{"formula": "CaSn2S4", "sg": "Ama2, #40", "case": "V(S)⁰ center (3-fold site), 28-atom cell, μi = μi(pure element)", "xc": "DFT-PBEsol", "defect formation energy [eV]": 1.08}
{"formula": "NiCuZnAl", "sg": "P4mm, #99", "case": "V(Zn)⁰ center, 32-atom cell, μi = μi(pure element)", "xc": "DFT-PBEsol", "defect formation energy [eV]": 1.60}